Simulation summary

| compound | system | functional | remark | result |
|---|---|---|---|---|
| pyridine adsorbed on hydroxylated β-Ga2O3(010), with 5.8 terminal OH and 5.8 bridging OH per nm² | coverage 0.73 per nm², intact | r²SCAN+rVV10 | - | shortest bond from adsorbate N to surface Ga 2.18 Å; largest change in C-N bond length on adsorption 0.010 Å |
| SiH(NMe2)3 adsorbed on bare amorphous InGaZnO4 | coverage 0.86 per nm², intact | r²SCAN+rVV10 | one small patch, and a learned potential made the glass; at best metastable, as a reacted form is lower in r2SCAN+rVV10; a bond of the surface opens | shortest bond from adsorbate N to surface Ga 1.94 Å; shortest bond from adsorbate Si to surface O 1.70 Å; largest change in Si-N bond length on adsorption 0.257 Å; largest change in C-N bond length on adsorption 0.044 Å; largest change in Si-H bond length on adsorption 0.031 Å |